DFT results

1. Ta5GaSn2 (space group No. 140): r2SCAN, for the best-conducting or the mean polarisation (remark: above a zero of ε1 at 0.99 eV that is too damped to count) lowest plasmon energy for the most conductive or the average polarisation 19.50 eV
2. K3I2Br (space group No. 164): r2SCAN, averaged at 300 K, over all directions average hole effective mass 2.80 m₀
3. PbLa2Te4 (space group No. 12): AMSET without the carriers' screening of phonons (r2SCAN's bands fitted to HSE06's, with spin-orbit coupling) AMSET-calculated electron mobility μe at 300 K 34 cm²/Vs, AMSET-calculated power factor (PF) at 300 K, maximised over electron concentration 3.9 μW/(cm K²), AMSET thermopower at n = 10¹⁹ cm⁻³ and T = 300 K -240 μV/K, zT_max (n-type, 300 K, assumed κ_lat) 0.10, electron drift mobility along the second-best axis at T = 300 K from AMSET 48 cm²/Vs, polar optical phonon scattering rate of electrons in the pure crystal at 300 K 125.1 per ps
4. CuGa2AsSe2 (space group No. 119), temperature: 300, grain: 1: Boltzmann equation in the hybrid HSE06 average lattice thermal conductivity at 300 K from the Boltzmann transport equation (HSE06) 8.51 W/m·K, lattice thermal conductivity along the least conductive direction at 300 K (BTE, HSE06) 6.15 W/m·K, anisotropy factor κ_lat(max)/κ_lat(min) at T = 300 K from the BTE with the HSE06 hybrid functional 1.58, average fractional linewidth Γ/ω at T = 300 K from the HSE06 phonon BTE 1.50 %, proportion of lattice thermal conductivity due to interband phonon tunnelling at 300 K (Boltzmann transport, HSE06) 1.00 %, average lattice thermal conductivity at 300 K for a grain size of 1 nm (BTE, HSE06) 0.420 W/m·K
5. Cu2HgSiTeS3 (space group No. 8): r2SCAN+rVV10 volume 21.0 Å³/atom
6. ZrTaOs (110) surface (space group No. 74): r2SCAN work function φ 3.91 eV
7. Y3ScO6 (space group No. 148): r2SCAN's bands fitted to HSE06's (with spin-orbit coupling) HSE06 band gap of the underlying bands, including spin–orbit coupling 6.24 eV
8. Ga3O3N (space group No. 166): r2SCAN mass per unit volume 6.28 g/cm³, energy relative to the most stable decomposition products 49 meV per atom, cohesion energy 4.75 eV per atom